When tetragonal Sr₄Sb₂S (space group I4/mmm) is calculated with PET-MAD-S 1.6 (machine-learned potential), the E_form is -1.5 eV atom⁻¹. We ran GGA-PBEsol on tetragonal FeGaO₄ (space group I4₁md) (-0.8% (001) biaxial strain) and found that its magnetic moment is 0.0 μB/atom.